NaCu2VS4 (space group P-42m) by r2SCAN meta-GGA -> calculated bandgap energy 1.12 eV
Hg2CdCl4 (space group C2/m) by HSE06+D3 -> calculated bandgap energy 3.93 eV
Cs2AgI5 (space group Pm) by HSE06 hybrid DFT -> calculated bandgap energy 1.85 eV
NaSnSb (space group P6_3mc) by HSE06 hybrid DFT -> calculated bandgap energy 0.13 eV
Sr2AgPI2 (space group P6_3/mmc) by HSE06 hybrid DFT -> calculated bandgap energy 1.70 eV
Ba2NiO3 (space group Immm) by r2SCAN meta-GGA -> calculated bandgap energy 0.37 eV
Li2HgO2 (space group I4/mmm) by DD-r2SCANH with spin-orbit coupling -> calculated bandgap energy 2.77 eV
sodium bisulfide (space group Imm2) by HSE06 hybrid DFT -> calculated bandgap energy 4.35 eV
NaSrAs (space group Pnma) by HSE06+D3 -> calculated bandgap energy 2.00 eV
Na3Be2(N3)N2 (space group Aea2) by r2SCAN meta-GGA -> calculated bandgap energy 1.73 eV
Mg2ZnWN4 (space group I-42m) by HSE06 hybrid DFT -> calculated bandgap energy 3.22 eV
RbLuSe2 (space group R-3m) by r2SCAN meta-GGA -> calculated bandgap energy 2.35 eV
Ra2TiO4 (space group I4/mmm) by HSE06 hybrid DFT -> calculated bandgap energy 3.23 eV
HgMo3Te2Se4 (space group P-6m2), start: r²SCAN by GW (G₀W₀@r2SCAN) -> calculated bandgap energy 0.95 eV
GeBrCl (space group Pnma) by HSE06 hybrid DFT -> calculated bandgap energy 3.22 eV
NaW2N2F7 (space group Cm) by HSE06 hybrid DFT -> calculated bandgap energy 3.86 eV
HgSnS3 (space group C222_1) by HSE06 hybrid DFT -> calculated bandgap energy 2.03 eV
Sr2Cu3O5 (space group Cmmm) by vdW-DF-cx -> calculated bandgap energy 0.00 eV
AgGeSbTe3 (space group P3m1) by r2SCAN+rVV10 -> calculated bandgap energy 0.00 eV
Ag3AsI6 (space group R3) by HSE06 hybrid DFT -> calculated bandgap energy 2.35 eV
CaSc2NiC4 (space group Immm) by r2SCAN meta-GGA -> calculated bandgap energy 0.00 eV
CsTh2Te6 (space group Immm) by vdW-DF-cx -> calculated bandgap energy 0.00 eV
cesium tetrathiomolybdate (space group Pnma) by r2SCAN+rVV10 -> calculated bandgap energy 1.97 eV
K3BaMgAu (space group P4/nmm) by r2SCAN meta-GGA -> calculated bandgap energy 0.00 eV